First-principles data

Crystal & Space group & Case & Functional & Remark & Result \\
\hline
TaMo$_{8}$ & I4/mmm & - & GGA-PBEsol & - & wavenumber of the lowest-lying optical phonon at the Brillouin zone centre (negative if imaginary) 127.4 cm^-1 \\
CuHg$_{2}$GaSe$_{4}$ & I$\bar{4}$ & [110]–[001] shear strain: +0.75% & GGA-PBEsol & - & wavenumber of the lowest-lying optical phonon at the Brillouin zone centre (negative if imaginary) 29.65 cm^-1 \\
chalcopyrite BeSiP$_{2}$ & - & - & GGA-PBEsol & - & wavenumber of the lowest-lying optical phonon at the Brillouin zone centre (negative if imaginary) 177.9 cm^-1; average lattice thermal conductivity at 300 K 131.3 W/(m·K); in-plane (⊥ c) lattice thermal conductivity at 300 K 128.2 W/(m·K); c-axis κ$_{lat}$ at 300 K 137.7 W/(m·K); average lattice thermal conductivity of the isotopically pure crystal at 300 K 133.2 W/(m·K) \\
CaLaAuIn & F$\bar{4}$3m & - & HSE & - & wavenumber of the lowest-lying optical phonon at the Brillouin zone centre (negative if imaginary) 41.80 cm^-1 \\
Cs$_{2}$SrH$_{4}$ & I4/mmm & - & HSE & - & wavenumber of the lowest-lying optical phonon at the Brillouin zone centre (negative if imaginary) 40.70 cm^-1 \\
orthorhombic CuGeO$_{3}$ & - & under uniaxial strain of -1.5% in the [010] direction, other dimensions fixed & HSE06+D3(BJ) & not the ground state & wavenumber of the lowest-lying optical phonon at the Brillouin zone centre (negative if imaginary) 60.09 cm^-1 \\
CaIr$_{2}$SiPb & I4mm & - & HSE & - & wavenumber of the lowest-lying optical phonon at the Brillouin zone centre (negative if imaginary) 100.9 cm^-1 \\
cubic perovskite BaMoO$_{3}$ & - & +3.6% (001) biaxial strain, out-of-plane dimension fixed & GGA-PBEsol & - & wavenumber of the lowest-lying optical phonon at the Brillouin zone centre (negative if imaginary) 113.5 cm^-1 \\
CuHg2BS4 & I-4 & - & GGA-PBEsol & - & wavenumber of the lowest-lying optical phonon at the Brillouin zone centre (negative if imaginary) 35.01 cm^-1 \\
SrTiPt$_{2}$Sn & I$\bar{4}$m2 & - & GGA-PBEsol & - & wavenumber of the lowest-lying optical phonon at the Brillouin zone centre (negative if imaginary) 79.15 cm^-1 \\
Cu$_{2}$In & Cmcm & under 2 GPa pressure & r²SCAN & - & wavenumber of the lowest-lying optical phonon at the Brillouin zone centre (negative if imaginary) 90.23 cm^-1 \\
Pb$_{2}$HfOS$_{3}$ & Immm & - & MACE-MPA-0 (machine-learned potential) & - & wavenumber of the lowest-lying optical phonon at the Brillouin zone centre (negative if imaginary) -71.28 cm^-1 \\